Simulation summary

compound, space group, case, theory, remark, result
hexagonal Ti3Sn, -, "point defect Cd_{Sn}, 1-in-6 replacement", DFT (r2SCAN), -, lattice constant a 5.882 Å; lattice constant c 4.755 Å; mean distance from the doped site to its 12 nearest neighbours 2.937 Å; change in volume per atom -0.111 %
In5Al2As7, I-4m2, "point defect Pb_{In} (site 1 of 3), 1-in-10 replacement", DFT (r2SCAN), -, lattice constant a 4.248 Å; lattice constant c 42.21 Å; mean distance from the doped site to its 4 nearest neighbours 2.771 Å; change in volume per atom 1.756 %
δ-Pd2Al3, P-3m1, "point defect Ga_{Pd}, 1-in-12 replacement", DFT (r2SCAN), "doubtful: the k-mesh, or the interpolation on it, may be too coarse", lattice constant a 4.237 Å; lattice constant c 5.151 Å
La3Co2Ge4, C2/m, -, DFT-PBEsol, -, lattice constant a 11.37 Å; lattice constant b 4.166 Å; lattice constant c 8.162 Å; density 7.454 g/cm³; mean distance to the nearest neighbour 2.589 Å; β of the conventional cell 108.0 °
Zr4PtGa, I422, -, DFT (r2SCAN), -, lattice constant a 6.709 Å; lattice constant c 5.404 Å; density 8.598 g/cm³; mean distance to the nearest neighbour 2.814 Å; shortest distance between two atoms 2.702 Å
InAl5N3P3, P3m1, -, DFT (r2SCAN), -, lattice constant a 3.541 Å; lattice constant c 17.26 Å
SrAg4, I4/mmm, -, DFT (r2SCAN), -, lattice constant a 4.381 Å; lattice constant c 12.10 Å
Sc3Co2Ni7, C2/m, -, DFT-PBEsol, -, lattice constant a 8.207 Å; lattice constant b 4.738 Å; lattice constant c 8.308 Å